Computed values

r2SCAN with HSE06 band edges gives Ag replacing Si (Ag_Si) in zinc-blende silicon carbide (growth conditions chosen to minimise the dopant's formation energy, chemical potentials of 0 eV (Ag) and -0.59 eV (Si) referenced to the elements) (remark: not converged with the cell's size; an unsure finite-size correction; not checked against measurements) a formation energy in the -3 charge state with the Fermi level at the valence band maximum of 13.01 eV.
r2SCAN with HSE06 band edges gives Pt replacing Zr (Pt_Zr) in tetragonal zirconia (growth conditions chosen to minimise the dopant's formation energy, chemical potentials of 0 eV (Pt) and -8.96 eV (Zr) referenced to the elements) (remark: not checked against measurements) a formation energy in the +5 charge state with the Fermi level at the valence band maximum of -4.25 eV, a formation energy in the +4 charge state with the Fermi level at the valence band maximum of -3.59 eV, a formation energy in the +3 charge state with the Fermi level at the valence band maximum of -2.75 eV, a formation energy in the +2 charge state with the Fermi level at the valence band maximum of -0.98 eV, a formation energy in the +1 charge state with the Fermi level at the valence band maximum of 0.20 eV and a formation energy in the 0 charge state with the Fermi level at the valence band maximum of 1.87 eV.
r2SCAN with HSE06 band edges gives B replacing O (B_O) in dysprosium oxide (Dy2O3) in Ia-3 (Δμ_B = 0 eV, Δμ_O = 0 eV, relative to the elemental phases) (remark: the guest's 4f shell is frozen; not checked against measurements) a formation energy in the -3 charge state with the Fermi level at the valence band maximum of 24.27 eV and a midgap formation energy of 5.73 eV.
HSE06 hybrid DFT gives Ta in an interstitial position (Ta_i) in 1T-hafnium disulfide in P-3m1 (μi = μi(pure element) for every species) (remark: a lower state may be missing; not converged with the cell's size; a hybrid suits this metal reservoir poorly; not checked against measurements) a formation energy in the +4 charge state with the Fermi level at the valence band maximum of -3.95 eV.
r2SCAN with HSE06 band edges predicts that K in an interstitial position (K_i) in beta-gallium oxide (best-case growth conditions for incorporation, μ_K = -1.52 eV with the elemental standard state as zero) (remark: a lower state may be missing; not checked against measurements) has a formation energy in the +1 charge state with the Fermi level at the valence band maximum of 2.40 eV and a midgap formation energy of 4.50 eV.
r2SCAN with HSE06 band edges predicts that Al replacing Zn (Al_Zn) in indium gallium zinc oxide (ZnInGaO4) in R3m (growth conditions chosen to minimise the dopant's formation energy, chemical potentials of -3.89 eV (Al) and -0.21 eV (Zn) referenced to the elements) (remark: not checked against measurements) has a formation energy in the +1 charge state with the Fermi level at the valence band maximum of -2.74 eV and a midgap formation energy of -1.22 eV.
r2SCAN with HSE06 band edges gives Cl in an interstitial position (Cl_i) in ordered Sc0.125Al0.875N in Cm (ordered alloy, under the most favorable growth conditions for the defect, Δμ_Cl = -2.15 eV relative to the elemental phase) (remark: a lower state may be missing; not converged with the cell's size; the host itself is unstable; the chemical potentials are unsure; not checked against measurements) a formation energy in the +1 charge state with the Fermi level at the valence band maximum of 5.43 eV, a formation energy in the 0 charge state with the Fermi level at the valence band maximum of 7.70 eV, a formation energy in the -1 charge state with the Fermi level at the valence band maximum of 10.76 eV and a midgap formation energy of 7.70 eV.
r2SCAN with HSE06 band edges + a hydrogenic model with r2SCAN's band mass gives Li in an interstitial position (Li_i) in zinc-blende Ge0.5Si0.5 in F-43m (best-case growth conditions for incorporation, μ_Li = -0.6 eV with the elemental standard state as zero) (remark: a lower state may be missing; not checked against measurements) a formation energy in the 0 charge state with the Fermi level at the valence band maximum of 1.21 eV.
r2SCAN+rVV10 with HSE06 band edges gives Fe replacing In (Fe_In) in ZB indium phosphide (growth conditions chosen to minimise the dopant's formation energy, chemical potentials of -0.25 eV (Fe) and 0 eV (In) referenced to the elements) (remark: the defect may not keep this charge in a larger cell; not checked against measurements) a formation energy in the +1 charge state with the Fermi level at the valence band maximum of 2.24 eV.
r2SCAN with HSE06 band edges predicts that Gd replacing Hf (Gd_Hf) in monoclinic hafnium oxide in P21/c (growth conditions chosen to minimise the dopant's formation energy, chemical potentials of -7.92 eV (Gd) and -9.21 eV (Hf) referenced to the elements) (remark: the guest's 4f shell is frozen; not checked against measurements) has a formation energy in the +1 charge state with the Fermi level at the valence band maximum of 1.64 eV, a formation energy in the -1 charge state with the Fermi level at the valence band maximum of 2.87 eV and a midgap formation energy of 0.02 eV.
r2SCAN with HSE06 band edges gives Ta in an interstitial position (Ta_i) in B20 ruthenium monosilicide (best-case growth conditions for incorporation, μ_Ta = -0.8 eV with the elemental standard state as zero) (remark: an unsure finite-size correction; not converged with the cell's size; a lower state may be missing; the guest may have taken a host atom's site; not checked against measurements) a formation energy in the +3 charge state with the Fermi level at the valence band maximum of 5.23 eV and a midgap formation energy of 6.34 eV.
r2SCAN with HSE06 band edges + a hydrogenic model with r2SCAN's band mass gives Be replacing Ga (Be_Ga) in zinc-blende gallium arsenide (growth conditions chosen to minimise the dopant's formation energy, chemical potentials of -0.1 eV (Be) and -0.6 eV (Ga) referenced to the elements) (remark: not checked against measurements) a formation energy in the 0 charge state with the Fermi level at the valence band maximum of 0.46 eV.
r2SCAN with HSE06 band edges gives S on O's site in ferroelectric LiTaO3 in R3c (in the growth that favours it most, with chemical potentials relative to the elements of 0 eV for S and -2.83 eV for O) (remark: not checked against measurements) a formation energy in the +4 charge state with the Fermi level at the valence band maximum of -7.78 eV, a formation energy in the +3 charge state with the Fermi level at the valence band maximum of -4.90 eV, a formation energy in the +2 charge state with the Fermi level at the valence band maximum of -3.36 eV, a formation energy in the +1 charge state with the Fermi level at the valence band maximum of -0.48 eV, a formation energy in the 0 charge state with the Fermi level at the valence band maximum of 1.82 eV and a midgap formation energy of 1.82 eV.
r2SCAN+rVV10 with HSE06 band edges gives W in an interstitial position (W_i) in zinc-blende gallium antimonide in F-43m (best-case growth conditions for incorporation, μ_W = 0 eV with the elemental standard state as zero) (remark: an unsure finite-size correction; a lower state may be missing; not checked against measurements) a formation energy in the +2 charge state with the Fermi level at the valence band maximum of 4.23 eV, a formation energy in the +1 charge state with the Fermi level at the valence band maximum of 4.33 eV, a formation energy in the 0 charge state with the Fermi level at the valence band maximum of 4.84 eV, a formation energy in the -1 charge state with the Fermi level at the valence band maximum of 6.09 eV and a midgap formation energy of 4.77 eV.
r2SCAN with HSE06 band edges gives interstitial B in wurtzite ZnO in P63mc (in the growth that favours it most, with chemical potentials relative to the elements of -1.73 eV for B) (remark: a lower state may be missing; an unsure finite-size correction; not checked against measurements) a formation energy in the +3 charge state with the Fermi level at the valence band maximum of -3.19 eV and a midgap formation energy of 0.62 eV.
r2SCAN with HSE06 band edges predicts that F on O's site in hexagonal La2O3 in P-3m1 (on the 1a site with 6 La + 6 O neighbours at a mean 2.94 Å, in the growth that favours it most, with chemical potentials relative to the elements of -6.33 eV for F and -6.12 eV for O) (remark: a lower state may be missing; not checked against measurements) has a formation energy in the +1 charge state with the Fermi level at the valence band maximum of -3.95 eV and a midgap formation energy of -1.31 eV.